{"formula": "the reaction CCN* → C2* + N* on Al/Rh-terminated RhAl(110)", "xc": "harmonic transition-state theory on r2SCAN+rVV10//rev-vdW-DF2", "remark": "the same calculation in rev-vdW-DF2 missed its lab check on barriers", "log10 of the forward rate constant in s⁻¹ (200 °C)": -8.8, "log10 of the forward rate constant in s⁻¹ (300 °C)": -5.1, "log10 of the forward rate constant in s⁻¹ (400 °C)": -2.6, "log10 of the backward rate constant in s⁻¹ (300 °C, per site at unit coverages)": -7.3}